compound  symmetry  case  functional  remark  result
Ba2La4SO7  R3m  -  r²SCAN  -  average ε_∞ 3.959; zero-frequency electronic refractive index (directional average) 1.990; Δn (n_e − n_o) 0.035
SrLaPSe  R3m  -  LDA  doubtful  average ε_∞ 8.780; zero-frequency electronic refractive index (directional average) 2.963
LaLuCu2O2Se2  P4mm  -0.8% uniaxial strain along [100]  PBEsol  doubtful  average ε_∞ 8.590; zero-frequency electronic refractive index (directional average) 2.931
RbMgRhH6  F-43m  -  PBEsol  -  average ε_∞ 4.537; zero-frequency electronic refractive index (directional average) 2.130; Δn (n_e − n_o) 0.000
Ca2PtH4  I4/mmm  -  PBEsol  doubtful: the k-mesh, or the interpolation on it, may be too coarse  average ε_∞ 39.64
Bi2ScAlO6 (bismuth scandium aluminum oxide)  R3  -  N12  -  average ε_∞ 5.783; zero-frequency electronic refractive index (directional average) 2.405; Δn (n_e − n_o) -0.071
InAl4SbAs4  Imm2  +1.5% biaxial strain in the (001) plane, other dimensions held  r²SCAN  doubtful  average ε_∞ 9.559; zero-frequency electronic refractive index (directional average) 3.092
KVOBr3Cl  P1  +1.5% biaxial strain in the (001) plane, other dimensions held  PBEsol  doubtful  average ε_∞ 4.761; zero-frequency electronic refractive index (directional average) 2.182
Sr2SnO4 (strontium tin oxide)  Cmce  -  PBEsol  -  average ε_∞ 4.001; zero-frequency electronic refractive index (directional average) 2.000
K2SCl6  Fm-3m  -  AK13  -  average ε_∞ 3.186; zero-frequency electronic refractive index (directional average) 1.785; Δn (n_e − n_o) 0.000
CaTlO6I  P312  -  LDA  -  average ε_∞ 3.984; zero-frequency electronic refractive index (directional average) 1.996
Ag4ICl3  Pm-3m  -  PBEsol  -  average ε_∞ 6.075; zero-frequency electronic refractive index (directional average) 2.465; Δn (n_e − n_o) 0.000
CsAlF4 (cesium aluminum fluoride)  P4/mmm  -  r²SCAN  -  average ε_∞ 2.180; zero-frequency electronic refractive index (directional average) 1.477; Δn (n_e − n_o) -0.025
Cu2S3 (copper sulfide)  Fdd2  -  PBEsol  doubtful  average ε_∞ 15.82; zero-frequency electronic refractive index (directional average) 3.978
MgPb4Se5  Immm  -  PBEsol  doubtful  average ε_∞ 17.89; zero-frequency electronic refractive index (directional average) 4.230
RbSnInBr4Cl2  C2  -2.4% biaxial strain in the (001) plane  PBEsol  -  average ε_∞ 3.412; zero-frequency electronic refractive index (directional average) 1.847
monoclinic Cu2SiS3  Cc  +1.2% uniaxial strain along [001]  PBEsol  doubtful  average ε_∞ 9.461; zero-frequency electronic refractive index (directional average) 3.076
AgZn2AlO4 (silver zinc aluminum oxide)  I-42m  -  r2SCAN+D4  doubtful  average ε_∞ 4.159; zero-frequency electronic refractive index (directional average) 2.039
Ba2SrS3  P-3m1  -  EV93  -  average ε_∞ 4.343; zero-frequency electronic refractive index (directional average) 2.084; Δn (n_e − n_o) 0.004
MgAl2SeS3  Cm  -  PBEsol  -  average ε_∞ 4.950; zero-frequency electronic refractive index (directional average) 2.225
Cs3YNb2O8 (cesium yttrium niobium oxide)  P-3m1  -  r²SCAN  -  average ε_∞ 3.161; zero-frequency electronic refractive index (directional average) 1.778; Δn (n_e − n_o) -0.012
HfThCl8 (hafnium thorium chloride)  I-4m2  -  GAM  -  average ε_∞ 3.971; zero-frequency electronic refractive index (directional average) 1.993; Δn (n_e − n_o) -0.147
SrCaSn2Te3S  Pm  -  r²SCAN  doubtful: the cells may differ in a second way, such as a distortion that only some of them made, so their differences needn't come from the stated change  average ε_∞ 8.978
MgB2Se3S  Cm  -  r2SCAN+D3(BJ)-ATM  -  average ε_∞ 5.719; zero-frequency electronic refractive index (directional average) 2.391
Mg2CdZnSe3S  Amm2  -  r²SCAN  -  average ε_∞ 5.035; zero-frequency electronic refractive index (directional average) 2.244
CsRb2InI6 (cesium rubidium indium iodide)  R3  -  r2SCAN+D3(BJ)  -  average ε_∞ 3.052; zero-frequency electronic refractive index (directional average) 1.747
Cd3Zn3S5Se  P3m1  -  AK13  -  average ε_∞ 4.839; zero-frequency electronic refractive index (directional average) 2.200
CaCdF4 (calcium cadmium fluoride)  I41/amd  -  AK13  -  average ε_∞ 2.221; zero-frequency electronic refractive index (directional average) 1.490; Δn (n_e − n_o) 0.001
Fr2Tl2IBr3  Pm  -  r²SCAN  -  average ε_∞ 3.353; zero-frequency electronic refractive index (directional average) 1.831
CuCNTe  R3m  -  EV93  -  average ε_∞ 5.095; zero-frequency electronic refractive index (directional average) 2.257
BeCdSeTe  Pmm2  -  r2SCAN+D3(BJ)-ATM  -  average ε_∞ 6.817; zero-frequency electronic refractive index (directional average) 2.611
Na2InGaTe4  I-42m  -  PBEsol  doubtful  average ε_∞ 6.852; zero-frequency electronic refractive index (directional average) 2.618